Simulation summary

DFT-PBE predicts that Nd2MnO4 [I4/mmm, no. 139] (lattice fixed to that of Nd2CuO4) has a total magnetic moment per atom of 1.35 Bohr magnetons per atom.

DFT-PBE gives Mg3ZnO4 [Pm-3m] a mean atomic volume of 9.7 Å^3/atom.

AM05 gives MgSnS3 [P1, no. 1] (remark: doubtful) a conduction-band effective mass of 0.16 m₀.

DFT-PBEsol predicts that Cs2ClBr [P4/mmm, no. 123] has a mean atomic volume of 35.9 Å^3/atom.

DFT (LDA) predicts that gold [Im-3m, no. 229] has a mean density of states in a window of roughly ±0.2 eV centred on EF of 0.279 states/eV per atom, a mean Fermi speed of 14.13 10⁵ m/s, a C11 of 183.2 GPa, a C12 of 194.6 GPa and a C44 of 77.67 GPa.

revTPSS predicts that Na6ZnTl2 [C2/m, no. 12] has a mean density of states in a window of roughly ±0.2 eV centred on EF of 0.406 states/eV per atom.

HSEsol gives SrRuO3 [Imma] a maximum local spin moment of 1.136 μB. Experiment gives SrRuO3 (perovskite, Pnma) an ordered moment of 1.4 μB (for Ru, neutron diffraction).

DFT-PBEsol predicts that α-tungstia [P4/ncc, no. 130] (+1.2% biaxial strain parallel to (001)) has a theoretical energy band gap of 0.70 eV. In experiments on unstrained WO3 (P21/c), the band gap is 2.6 eV.

DFT-PBEsol gives MnP-type NiSi [Pnma] (+2% biaxial strain in the (001) plane) a mean density of states in a window of roughly ±0.2 eV centred on EF of 0.254 states/eV per atom, a strain energy per atom of 9.976 meV atom⁻¹ and a mean biaxial stress (tension positive) of 6.041 GPa.

DFT-PBEsol predicts that Co4TiZrSi4 [C2/m, no. 12] has a mean atomic volume of 12.9 Å^3/atom.

DFT (LDA) gives Te2SiO6 [P21/c] a theoretical lowest direct bandgap of 3.627 eV.

DFT-PBE gives thortveitite-type magnesium diarsenate (ε_biax = +3% in the (010) plane, all other strains zero) a ⟨dNN⟩ of 1.785 Å, a smallest first-neighbour distance of oxygen of 1.703 Å and a maximum first-shell bond length around oxygen of 1.752 Å.

GFN1-xTB (tight binding) gives TaNb3Se8 [P2/m, no. 10] (remark: without LO-TO splitting) a top zone-centre optical mode of 283 cm^-1.

DFT-PBEsol predicts that Pb2SnNb3O9 [P-3m1, no. 164] has an E_f of -2.03 eV per atom.

TPSS gives Y2ScAlN4 [R-3m, no. 166] (remark: doubtful: it includes the strain energy of another functional's geometry) an E_f of -1.60 eV per atom.

MACE-MPA-0 (machine-learned potential) predicts that HfTaTiO6 [Imm2, no. 44] has a lowest zone-centre optic mode frequency (negative when imaginary) of -127.8 cm^-1.

MACE-MPA-0+D3(BJ) (machine-learned potential) predicts that Ba2TiSnO6 [P4/mmm, no. 123] (ε_biax = +3% in the (001) plane, all other strains zero) has a strain energy per atom of 24.78 meV atom⁻¹ and a mean biaxial stress (tension positive) of 8.933 GPa.

PET-OMAD-S (machine-learned potential) predicts that SrGa2 [P6/mmm] (+1.6% uniaxial strain along [1-100]) (remark: without LO-TO splitting) has a top zone-centre optical mode of 219 cm^-1.

PBE+U gives TaNb2VO10 [Pm] (at 4 GPa) a theoretical energy band gap of 1.70 eV.

TPSS predicts that AuCuSn2 [P-6m2] (remark: doubtful: it includes the strain energy of another functional's geometry) has an E_f of -0.09 eV per atom.

DFT-PBE predicts that Mg2CdZnO4 [P4mm, no. 99] has a C33 of 115.1 GPa, a C44 of 69.33 GPa, a Poisson's ratio (Voigt–Reuss–Hill average) of 0.321, a polycrystalline P-wave velocity of 5.961 km s⁻¹, a polycrystalline shear wave velocity of 3.060 km s⁻¹ and an elastic-constant Debye temperature TD of 458.3 K.

MACE-MPA-0 (machine-learned potential) predicts that hexagonal close-packed titanium (-0.5% biaxial strain parallel to (0001)) (remark: without LO-TO splitting) has a top zone-centre optical mode of 118 cm^-1.

DFT-PBEsol gives RhCo2 [C2/m, no. 12] (uniaxial strain ∥ [010]: -2%) an a of 13.16 Å, a b of 2.516 Å, a cell parameter along the c axis of 4.399 Å, a density of 10.64 g/cm3, a ⟨dNN⟩ of 2.471 Å and a smallest first-neighbour distance of rhodium of 2.513 Å.

DFT-r2SCAN gives Hf4Zr2CS5 [Cm] a density of 8.784 g/cm3, a ⟨dNN⟩ of 2.444 Å, an a of 19.20 Å, a b of 3.483 Å, a cell parameter along the c axis of 6.344 Å and an angle β between the conventional lattice vectors a and c of 107.7 degrees.